{"compound": "NbSiC2", "space_group": "P3m1", "method": "GGA-PBEsol", "unit-cell parameter a [Å]": 3.208, "c [Å]": 10.90, "crystallographic density Dx [g/cm^3]": 4.957, "mean nearest-neighbor separation [Å]": 1.960}